Computed values

At the GLLB-SC level, ZrGeO4 in I41/a shows a computed band gap of 6.84 eV. According to GGA-PBE, Nb2CdLi2O7 in I4/mmm, #139 has an average volume per atom of 11.9 Å^3/atom. According to PBE0@PBE, MgGe2ZnO4 in P3m1, #156 has a computed minimum direct band gap of 2.423 eV. At the Stillinger-Weber (force field) level, Cd2HgTe3 in P3m1 shows a bulk modulus B_0 of 43 GPa.